First-principles data

| Compound | Space group | Case | Theory | Remark | Result |
|---|---|---|---|---|---|
| the aqueous cleavage of the Si-O bond of Si(OSiH3)3-OH (a cluster model of SiO2) by H2F3⁻ | - | 3 further explicit waters, etchant at 1 mol/L, associative path | PBE0-D3(BJ)/SMD//B3LYP-D4 | this method missed its lab check | relative Gibbs energy of the pre-reactive complex (25 °C, separated reactants as zero) 25.7 kJ/mol |
| (101)-oriented alpha-cristobalite SiO₂ with 4.9 Q3 Si-OH surface sites per nm² | - | loss peak (mostly the O-H stretch of hydrogen-bonded OH2 bonded to Mg) in the infrared difference spectrum (after less before, reacting groups only, field normal to the surface, 20 cm-1 line width) of the step Mg-O-H* + HfCl4 → Mg-O-HfCl3* + HCl (earlier: MgCp2 binds at O-H and loses Cp as CpH, then H2O replaces the grafted group's Cp with OH, releasing CpH), cell area 1.6 nm² | r2SCAN+rVV10 | not checked against measurements; other bonds also changed, which the equation doesn't show; the product may have lower forms | IR intensity loss per cell (equivalent single line of the same peak height) 200 km/mol |
| bare Al(111) substrate | - | ordered monolayer of the carboxylic acid C13H26O2 (R-COOH → RCOO* + ½ H2, R = dodecyl), 4.15 × 10¹⁴ molecules/cm², 2 per cell | rev-vdW-DF2 | - | tail gauche bond count 0 per cell; mean molecule–substrate bond count 2 per molecule; mean molecule–substrate oxygen–aluminum bond distance 1.93 Å |
| TaAs | I41md | free-standing 0.59 nm thick (001) film, 4 atomic layers, unlike faces with the top one Ta-terminated, with 8.4 O atoms/nm² adsorbed in an ordered layer on the top face | r2SCAN | - | DOS at EF per conductor atom 0.316 states/(eV atom) |
| a single W adatom on Pd(100) | - | - | r2SCAN+rVV10 | this method missed its lab check on barriers; the adatom is metastable, as it's lower once it enters or rearranges the surface; the slab's magnetism may be an artefact | hopping barrier along the easiest diffusion direction 2.191 eV; exchange diffusion barrier with a surface atom 0.000 eV |
| orthorhombic (Pca2_1) Hf₀.₅Zr₀.₅O₂(001) ferroelectric capacitor with Ta-terminated TaN(111) electrodes at zero bias | - | 8-cation-layer single-domain film, chemically ordered alloy, rock-salt TaN electrodes strained to match it, abrupt interfaces, polarization relative to cubic fluorite, N-enriched top interface (1/2 atom added per outermost cation), polarized toward the bottom electrode | LDA on r2SCAN+rVV10 geometries | not checked against measurements; an electrode reconstructed; an electrode reconstructed in the reference capacitor; includes any change in the interface's reconstruction | ΔE vs. the stoichiometric interface (ref. N₂, 0 K, uncorrected) -4.30 eV per N added |
| aluminum antimonide AlSb | F4̄3m, cubic | O on Sb's site at the Al core of the 90° Shockley partial, Burgers vector 1/6⟨112⟩, line along ⟨110⟩, glide plane (111), core structure: glide set, with the double-period reconstruction, one defect per 17.5 Å of line | r2SCAN | this method missed its lab check in Si; the core shifts or is rebuilt, so it depends on the defects' spacing; includes the potential of a charged line, which depends on the cell | defect–dislocation interaction energy, attraction counted as positive, Fermi energy 0.31 eV above the valence band edge 1.36 eV; defect–dislocation interaction energy, attraction counted as positive, Fermi energy 0.85 eV above the valence band edge 0.96 eV |
| water-induced Si–Ge bond scission in aqueous Si(GeH₃)(OH)₂-GeH₃ (a molecular model of SiGe) | - | competing direct path, no adduct formed, not the lowest path found, 2 extra explicit waters, pure water | PBE0-D3(BJ)/SMD//B3LYP-D4 | this method missed its lab check; ωB97M-V's barriers for Ge and SiGe are far above those from measured etch rates | activation free energy at 25 °C (largest rise from the reactants or any earlier minimum) 86.3 kJ/mol |
| gas-phase insertion reaction of GeH₂ with RhCl₃ giving Rh(GeH₂Cl)Cl₂ | - | - | PBE0-D3(BJ)//ωB97X-D3(BJ) | the same calculation in ωB97M-V missed its lab check on transition metals' reaction enthalpies; a ground state's spin is unsure | enthalpy change of the reaction at 298 K -340.9 kJ/mol |
| α-Al₂O₃(0001) (hydroxylated, bridging OH: 15.3 nm⁻²) | - | band of the antisymmetric Al-C stretch of CH3 bonded to Al (mixed with the rock of CH3 bonded to Al; the higher in wavenumber of 2 such; 2 modes per cell) at the reacting site after the step O-SiMe3* + Al2Me6 → O-Al2Me5* + SiMe4 (earlier: SiMe3(NMe2) binds at O-H and loses NMe2 as HNMe2), cell area 1.4 nm² | rev-vdW-DF2 | the product may have lower forms | d_avg of the bonds involved in the stretching mode 1.980 Å |
| surface reaction CHC_ads → C2_ads + H_ads on Ru(0001) with 11.8 × 10¹⁴ cm⁻² of preadsorbed F | - | surface cell area 1.02 nm² | harmonic transition-state theory on RPBE//rev-vdW-DF2 | the layer rearranges into a higher form than its reference, and a lower one may exist | log10 kb (s⁻¹ per site, unit coverages) at 300 °C 7.3 |
| polar orthorhombic (Pca21) Hf0.5Zr0.5O2 with Mg on 6.25% of the cation sites and compensating vacancies on 3.12% of the O sites | - | (111) film at +2% biaxial strain, one quasi-random Hf15Zr15Mg2O62 cell, uniform polarization reversal with the polar and spacer layers swapping roles | r2SCAN+rVV10 | - | saddle-point volume per cation site 34.03 Å3; computed band-gap energy (at the transition state) 4.23 eV |